{"formula": "bare copper(111)", "case": "reaction [C4H7O2]* + Ru(EtCp)2 → EtCp* + [C4H7O2]Ru(EtCp)* (Ru(EtCp)2 = bis(ethylcyclopentadienyl)ruthenium) at a full inhibitor layer of butanoic acid (bound by nPrCOOH → C4H7O2* + ½ H2; 6.1 per nm²), less one molecule per cell,, 1.48 nm² supercell, gas pressure 10 Pa", "xc": "transition-state theory on optB88-vdW//r2SCAN+rVV10", "remark": "not checked against measurements; a surface atom is drawn up, over an unknown barrier; from a constrained structure, not a true saddle; with estimated vibrations", "log10 of the first-order rate constant for reaction of the adsorbed species, in s⁻¹, at 250 °C": -38.3}
{"formula": "bare W(110)", "case": "reaction [C2H3O2]* + WF6 → F* + [C2H3O2]WF5* at a full inhibitor layer of acetic acid (bound by AcOH → C2H3O2* + ½ H2; 7.4 per nm²), 1.48 nm² cell, gas at 10 Pa", "xc": "transition-state theory on optB88-vdW//r2SCAN+rVV10", "remark": "not checked against measurements; a higher saddle may lie on the way; its electronic state is in doubt; the adsorbed precursor is ionized, so this holds only at about one per cell; with estimated vibrations", "log10 of the first-order rate constant for reaction of the adsorbed species, in s⁻¹, at 400 °C": -14.1}